Simulation summary

At the a mean-field microkinetic model on optB88-vdW//rev-vdW-DF2 (worse than guessing on published processes) level, Ru deposition on an Ru(0001) substrate by thermal ALD with sequential exposures to Ru(C(CH2)3)(CO)3 and O2 (doses: 10 Pa for 2 s then 100 Pa for 10 s, with 5 s purges, tmm: trimethylenemethane) (remark: this model missed its lab check; the model has no sink for the precursor's carbon, so any that stays limits growth; unlimited, CVD-like growth from an endless supply of gas, with solid C favoured; the precursor alone deposits more if its residues can form a compound) shows a net Ru GPC at 400 °C of 5.4 atoms/nm².